DFT results

| Compound | Space group | System | Method | Computed smallest direct gap [eV] |
|---|---|---|---|---|
| ordered Sc₀.₅Al₀.₅N | #33 | - | DFT (r2SCAN) | 3.467 |
| ordered Sn₀.₇₅Si₀.₂₅C | #215 | +1.6% equibiaxial strain in (001) | HSE06@PBE | 2.283 |